{"compound": "threefold-coordinated Si defect (bonded to three Si) to which Cl is added, near the interface of Al₂O₃ on (001)-oriented Si", "system": "at a depth of 0.9 Å in Si, measured from interface 1 between its upper (001) face and Al₂O₃", "method": "HSE06", "remark": "one site in one model; the passivant also bonds to other atoms", "total spin moment in charge state 0 [Bohr magnetons]": 0.00, "shortest bond length of the Cl atom, to Si, charge state 0 [Å]": 2.094, "IAO charge of the Cl atom, charge state 0 [e]": -0.12}
{"compound": "4H-SiC", "space_group": "P63mc", "system": "Cl on C's site, 4H polytype, charge 0, spin 1/2, on the hexagonal site of C, about Cs symmetry, nucleus: C with 4 Si at 1.83 to 1.91 Å, 1.83 Å from the atom with the most spin, mean of 2 alike", "method": "r²SCAN on HSE06 geometries", "remark": "in a test radical the isotropic part was over 25% off the all-electron value", "isotropic ¹³C hyperfine coupling constant [MHz]": 29.3, "b(¹³C) (where A∥ = a + 2b) [MHz]": 2.51}
{"compound": "F* on Mo(321) with 10.8 pre-adsorbed F* per nm²", "system": "periodic surface cell of 1.11 square nanometres", "method": "r²SCAN+rVV10//rev-vdW-DF2", "remark": "the same calculation in rev-vdW-DF2 missed its lab check on clean surfaces", "adsorption energy E_ads (negative = bound) [eV]": -4.58, "change in E_ads with respect to the pristine surface (positive = less strongly bound) [eV]": 1.23}
{"compound": "nitrogen substituting for oxygen in amorphous InGaZnO₄ with a low density of 5.24 g/cm³", "system": "O site with bonds to Ga (1.81, 1.86 Å) and Zn (2.00 Å) before defect formation, εF at the CBM, μ = ½E(N₂) and ½E(O₂)", "method": "r2SCAN", "remark": "a learned potential made the glass; not checked against measurements, and a related check on crystals missed; one site in one model; includes a lasting rearrangement of the glass", "E^f (q = +1) [eV]": 5.86}